DFT results

1. interstitial H near the interface of SiO2 on Si(111), 5.3 Å into the amorphous SiO2 from interface 2, bonded to 1 O at charge +1, bonded to 1 Si at charge -1: HSE06 (remark: one site in one model; a metastable level; this method missed its lab check) 0/-1 trap level above the silicon valence band edge 0.73 eV, E_CBM(Si) − ε(0/-1) 0.40 eV, Et − Ev (0/-1), a-SiO2 4.31 eV, EC − Et (0/-1, a-SiO2) 3.16 eV